## CaRuO$_4$ [#141], Ca-site La, 1 out of 6
r2SCAN+rVV10 results
remark: doubtful
cell spin magnetic moment: 0.022 Bohr magnetons
highest spin magnetic moment among all atomic sites: 0.885 Bohr magnetons

## In$_3$Ga$_3$As$_2$Sb$_4$ [#156], neutral Ga vacancy (site 3 of 3), 36 atoms/cell
DFT-LDA results
remark: doubtful
cell spin magnetic moment: 0.362 Bohr magnetons
highest spin magnetic moment among all atomic sites: 0.081 Bohr magnetons

## γ-InSe [#160], In-site Ir (site 2 of 2), 1 out of 14
r2SCAN meta-GGA results
cell spin magnetic moment: 2 Bohr magnetons
highest spin magnetic moment among all atomic sites: 1.079 Bohr magnetons

## Rb$_2$TeBr$_6$ [#87], Br-site S (1-fold site), 1 out of 24
DFT (PBEsol) results
remark: doubtful: the moment doesn't fit the electron count, so bands are partly filled on this k-mesh
cell spin magnetic moment: 0.501 Bohr magnetons
highest spin magnetic moment among all atomic sites: 0.099 Bohr magnetons